Simulation summary

In experiments on unstrained AlN (wurtzite, P63mc), the band gap is 6.2 eV (298 K). wurtzite AlN (space group P63mc) (+2.25% shear strain between [0001] and [1-100]) was studied in GW (G₀W₀@PBE), where its theoretical E$_{g}$ equals 5.76 eV.